* Al2SnTe (space group I-42d), neutral tin vacancy defect (Vac_Sn), 32-atom supercell, elemental reference states: r²SCAN E_form 3.01 eV
* Ba4Sr4Ca5 (space group I4/m), (100) surface plane, 22.2 Å thick: r²SCAN ⟨dNN⟩ 4.053 Å, film thickness (nucleus to nucleus) 22.11 Å, shortest interatomic distance 3.737 Å
* Hf5Si3 (space group P63/mcm), Fe substituting for Hf (15-fold site), 1 in 20: r²SCAN unit-cell edge length a 7.834 Å, length of lattice vector c 5.490 Å, average nearest-neighbor distance at the 15-coordinate dopant site 3.144 Å, change in cell volume per atom -0.919 %
* WAl (space group Fd-3m): PBEsol+SOC calculated E_gap 0.00 eV
* PdAg5 (space group Cmmm), (100) surface plane, 6.1 Å thick: GGA-PBEsol electron work function 4.56 eV
* Ba3In4Ge2 (space group C2/m), (010) surface, 7.1 Å film: HISS density of electronic states g(E) within roughly 0.2 eV on either side of the Fermi level 0.295 states/eV per atom
* Ag2HgSiSeTe3 (space group Cm), (010) surface plane, 4.4 Å thick: PET-OMat-S (machine-learned potential) surface energy 0.19 J m⁻²
* HfZr2C3 (space group P-3m1), (10-10) surface plane, 5.7 Å thick: GGA-PBEsol electron work function 3.83 eV